DFT results

AgK₂CsO₂ (I4/mmm) by HSE06 -> electron effective mass 0.80 electron masses